aqueous-phase attack of the OH⁻ ion that cleaves the Si–N bond of SiF3-NHSiH3 (a cluster representing silicon nitride), plus 3 explicit H2O, etchant conc. 1 M, proceeding associatively / LC-ωPBE-D3(BJ)/SMD//B3LYP-D4 (remark: this method missed its lab check) / G(TS4) − G(separated reactants) for Si-N cleavage at 25 °C -37.7 kJ/mol / ΔG_PC relative to isolated reactants (T = 25 °C) -90.7 kJ/mol
the aqueous cleavage of the Si-N bond of Si(OH)2F-NHSiH3 (a cluster model of silicon nitride) by OH⁻, 3 further explicit waters, etchant at 1 mol/L, associative path / LC-ωPBE-D3(BJ)/SMD//B3LYP-D4 (remark: this method missed its lab check) / G(TS4) − G(separated reactants) for Si-N cleavage at 25 °C 4.7 kJ/mol / ΔG_PC relative to isolated reactants (T = 25 °C) -43.8 kJ/mol
wet-etch step in which aqueous HF2⁻ breaks the Si-Ge bond of the SiGe cluster model SiH2(GeH3)-GeH3, plus 3 explicit H2O, etchant conc. 1 M, proceeding associatively / ωB97M-V/C-PCM//B3LYP-D4 (remark: this method missed its lab check) / Gibbs free energy change at 25 °C from the separated reactants to transition state 4 (in which 2 H transfers occur) 79.9 kJ/mol / ΔG_PC relative to isolated reactants (T = 25 °C) -46.8 kJ/mol
aqueous cleavage of the Sn-O bond of Sn(OH)3-OSn(OH)3 (a cluster model of SnO2) by oxalic acid, extra explicit waters: 3, etchant: 1 M, path: new group binds to the metal first / ωB97M-V/SMD//B3LYP-D4 (remark: this method missed its lab check; no saddle was found, so a constrained structure stands in for it; includes the metal's uptake of water; the metal may hold too few waters; forms with a further bridge, which can be much lower, were left out) / G(TS4) − G(separated reactants) for Sn-O cleavage at 25 °C -99.6 kJ/mol